Computed values

the third transition state in the aqueous cleavage of the V-O bond of VO(OH)2-OVO(OH)2 (a cluster model of V2O5) by H3PO4 (3 further explicit waters, etchant at 1 mol/L, a path on which the metal first binds the new group; at this point: V-O breaks) was studied in ωB97M-V/SMD//B3LYP-D4, where its Wiberg bond index (WBI) for the V-O bond to the departing group equals 0.08, its IAO atomic charge at the V centre equals 1.43 e and its IAO-derived partial atomic charge on the O being displaced equals -0.73 e.
Within ωB97M-V/SMD//B3LYP-D4, the third transition state in the aqueous cleavage of the V-O bond of VO(OH)2-OVO(OH)2 (a cluster model of V2O5) by F⁻ (3 further explicit waters, etchant at 1 mol/L, a path on which the metal first binds the new group; at this point: V-O breaks) is found to have a Wiberg bond index (WBI) for the V-O bond to the departing group of 0.04, an IAO atomic charge at the V centre of 1.48 e and an IAO-derived partial atomic charge on the O being displaced of -0.82 e.